First-principles data

According to revM06, Al₂PSb (R3m) (at 1 GPa) has a calculated minimum direct energy gap of 2.379 eV.